Simulation summary

| formula | symmetry | case | experiment | theory | result |
|---|---|---|---|---|---|
| Pd$_2$Al | - | film with its surfaces parallel to the (001) planes, approximately 15 Å thick | - | GGA-PBEsol | length of lattice vector a 2.932 Å; average nearest-neighbor distance ⟨d$_{NN}$⟩ 2.554 Å; separation of the outermost nuclei along the surface normal 12.90 Å |
| D022 TaPd$_3$ | I4/mmm, No. 139 | - | a = 3.88, c = 7.978 Å (D022) | r²SCAN | length of lattice vector a 3.901 Å; cell parameter along the c axis 8.014 Å |
| Zr$_4$CuN$_2$ | P2$_1$/m, No. 11 | Hf-for-Zr substitution ($\mathrm{Hf_{Zr}}$) (16-fold site), substituted fraction x = 1/16 | - | r²SCAN | length of lattice vector a 3.316 Å; unit-cell edge length b 11.64 Å; cell parameter along the c axis 5.777 Å; average distance from the impurity site to the 2 nearest atoms 2.271 Å; change in cell volume per atom -0.264 % |
| Ag$_2$CuAl$_2$ | R3m, No. 160 | - | - | r²SCAN | length of lattice vector a 2.859 Å; cell parameter along the c axis 32.91 Å; volumetric mass density 7.126 g/cc; average nearest-neighbor distance ⟨d$_{NN}$⟩ 2.657 Å; closest atom–atom distance 2.524 Å |
| Ti2Sn3S4Se6 | P1 | Ga substituting for Sn (next to 2 S and 4 Se), 1 in 6 | - | rVV10 | length of lattice vector a 3.686 Å; unit-cell edge length b 8.912 Å; cell parameter along the c axis 11.50 Å; average distance from the impurity site to the 6 nearest atoms 2.673 Å; change in cell volume per atom -1.624 % |
| Ti$_2$ZnN MAX phase | - | Ta-for-Ti substitution ($\mathrm{Ta_{Ti}}$), substituted fraction x = 1/16 | - | r²SCAN | length of lattice vector a 3.007 Å; cell parameter along the c axis 13.33 Å; average distance from the impurity site to the 3 nearest atoms 2.124 Å; change in cell volume per atom 0.325 % |
| Fe$_6$CoPt$_2$Ni | P4mm, No. 99 | Cu-for-Fe substitution ($\mathrm{Cu_{Fe}}$) (next to 4 Fe and 8 Pt), dopant: Cu, 8.33% | - | GGA-PBEsol | length of lattice vector a 2.726 Å; cell parameter along the c axis 16.16 Å; average distance from the impurity site to the 12 nearest atoms 2.672 Å; change in cell volume per atom -0.137 % |
| cubic perovskite BaNbO$_3$ | - | Li-for-Nb substitution ($\mathrm{Li_{Nb}}$), substituted fraction x = 1/8 | - | r²SCAN | length of lattice vector a 4.102 Å; average distance from the impurity site to the 6 nearest atoms 2.179 Å; change in cell volume per atom 0.147 % |
| SrSnO$_3$ | Imma, No. 74 | P-for-O substitution ($\mathrm{P_{O}}$) (4-fold site), dopant: P, 2.78% | - | r²SCAN | length of lattice vector a 5.791 Å; unit-cell edge length b 8.070 Å; cell parameter along the c axis 5.820 Å; average distance from the impurity site to the 2 nearest atoms 2.393 Å; change in cell volume per atom 2.521 % |
| GaO | - | (110) film, about 9 Å thick | - | GGA-PBEsol | length of lattice vector a 4.894 Å; unit-cell edge length b 8.694 Å; average nearest-neighbor distance ⟨d$_{NN}$⟩ 1.861 Å; separation of the outermost nuclei along the surface normal 7.563 Å |
| Hf4BC3 | Pm-3m | O substituting for B, 1 in 4 | - | r²SCAN | length of lattice vector a 4.659 Å; average distance from the impurity site to the 6 nearest atoms 2.335 Å; change in cell volume per atom -1.015 % |
| CdPtSi | Pnma | - | - | r²SCAN | length of lattice vector a 6.678 Å; unit-cell edge length b 3.857 Å; cell parameter along the c axis 7.878 Å; volumetric mass density 10.98 g/cc; average nearest-neighbor distance ⟨d$_{NN}$⟩ 2.566 Å; avg. distance from Si to its 4 NNs 2.507 Å |
| Fe$_3$Co$_5$ | R-3m, No. 166 | - | - | r²SCAN | length of lattice vector a 3.999 Å; cell parameter along the c axis 19.59 Å |
| L12 TiPd$_3$ | - | Zn-for-Pd substitution ($\mathrm{Zn_{Pd}}$), substituted fraction x = 1/24 | - | r²SCAN | length of lattice vector a 3.893 Å; average distance from the impurity site to the 12 nearest atoms 2.750 Å; change in cell volume per atom -0.009 % |
| YInO$_3$ | P6$_3$cm, No. 185 | Ba-for-Y substitution ($\mathrm{Ba_{Y}}$) (site 2 of 2), substituted fraction x = 1/6 | - | r²SCAN | length of lattice vector a 6.385 Å; cell parameter along the c axis 12.37 Å; average distance from the impurity site to the 7 nearest atoms 2.668 Å; change in cell volume per atom 3.618 % |
| 3R-AgAlO$_2$ | - | Cr-for-Ag substitution ($\mathrm{Cr_{Ag}}$), dopant: Cr, 7.69% | - | r²SCAN | length of lattice vector a 2.879 Å; cell parameter along the c axis 18.36 Å; average distance from the impurity site to the 2 nearest atoms 2.029 Å; change in cell volume per atom -0.246 % |
| Mg5Y | R32 | - | - | r²SCAN | length of lattice vector a 5.597 Å; cell parameter along the c axis 16.52 Å |
| Ca3Pd2Au | P4/mmm | - | - | r²SCAN | length of lattice vector a 3.533 Å; cell parameter along the c axis 10.66 Å; volumetric mass density 6.617 g/cc; average nearest-neighbor distance ⟨d$_{NN}$⟩ 3.051 Å; closest atom–atom distance 3.037 Å |
| Sr$_6$PdZn | P-31c, No. 163 | - | - | r²SCAN | length of lattice vector a 7.610 Å; cell parameter along the c axis 14.56 Å |
| ordered Ga$_{0.625}$Al$_{0.375}$N | Pm, No. 6 | - | - | HSE | length of lattice vector a 5.105 Å; unit-cell edge length b 3.154 Å; cell parameter along the c axis 10.92 Å; conventional-cell β 90.00 deg |
| Cs$_2$PoI$_6$ | Fm-3m, No. 225 | Hf-for-Po substitution ($\mathrm{Hf_{Po}}$), substituted fraction x = 1/4 | - | r²SCAN | length of lattice vector a 11.95 Å; average distance from the impurity site to the 6 nearest atoms 2.851 Å; change in cell volume per atom -1.302 % |
| Pd$_{13}$Si$_2$ | P-1, No. 2 | - | - | r²SCAN | length of lattice vector a 5.011 Å; unit-cell edge length b 6.453 Å; cell parameter along the c axis 7.464 Å |
| HfTaVSi$_6$ | P2, No. 3 | Sc-for-Ta substitution ($\mathrm{Sc_{Ta}}$), substituted fraction x = 1/4 | - | r²SCAN | length of lattice vector a 4.741 Å; unit-cell edge length b 6.586 Å; cell parameter along the c axis 4.788 Å; average distance from the impurity site to the 10 nearest atoms 2.729 Å; change in cell volume per atom 0.978 % |
| Ca$_3$CuIn$_3$Si$_2$ | P-62m, No. 189 | - | - | r²SCAN | length of lattice vector a 7.263 Å; cell parameter along the c axis 4.414 Å; volumetric mass density 4.812 g/cc; average nearest-neighbor distance ⟨d$_{NN}$⟩ 2.874 Å; closest atom–atom distance 2.793 Å |
| Hf$_6$NbSn$_2$ | P31m, No. 157 | - | - | r²SCAN | length of lattice vector a 7.656 Å; cell parameter along the c axis 3.884 Å |
| NbRh | Pmma | Ag substituting for Nb (site 1 of 2), 1 in 12 | - | r²SCAN | length of lattice vector a 13.70 Å; unit-cell edge length b 2.846 Å; cell parameter along the c axis 4.807 Å; average distance from the impurity site to the 12 nearest atoms 2.806 Å; change in cell volume per atom -0.184 % |
| Ti$_2$V$_2$CN$_3$ | R-3m, No. 166 | - | - | r²SCAN | length of lattice vector a 2.964 Å; cell parameter along the c axis 28.96 Å; volumetric mass density 5.689 g/cc; average nearest-neighbor distance ⟨d$_{NN}$⟩ 2.084 Å; closest atom–atom distance 2.063 Å |
| CdHgZn$_3$Se$_5$ | Imm2, No. 44 | - | - | GGA-PBEsol | length of lattice vector a 4.098 Å; unit-cell edge length b 4.099 Å; cell parameter along the c axis 29.36 Å; volumetric mass density 6.088 g/cc; average nearest-neighbor distance ⟨d$_{NN}$⟩ 2.487 Å; closest atom–atom distance 2.449 Å |
| L12 NbRu$_3$ | - | Zr-for-Nb substitution ($\mathrm{Zr_{Nb}}$), dopant: Zr, 25% | - | r²SCAN | length of lattice vector a 3.890 Å; average distance from the impurity site to the 12 nearest atoms 2.809 Å; change in cell volume per atom 1.470 % |
| CdInAsS | R3m, No. 160 | - | - | HSE | length of lattice vector a 4.254 Å; cell parameter along the c axis 20.75 Å; volumetric mass density 5.120 g/cc; average nearest-neighbor distance ⟨d$_{NN}$⟩ 2.572 Å; closest atom–atom distance 2.538 Å |
| HgZnSeTe | R3m | Tl substituting for Hg (next to 3 Se and 1 Te), 1 in 8 | - | r²SCAN | length of lattice vector a 4.365 Å; cell parameter along the c axis 42.77 Å; average distance from the impurity site to the 4 nearest atoms 2.850 Å; change in cell volume per atom 1.423 % |
| Rh$_3$Se$_8$ | R-3, No. 148 | Ga-for-Rh substitution ($\mathrm{Ga_{Rh}}$), substituted fraction x = 1/9 | - | r²SCAN | length of lattice vector a 8.607 Å; cell parameter along the c axis 10.34 Å; average distance from the impurity site to the 6 nearest atoms 2.609 Å; change in cell volume per atom 1.231 % |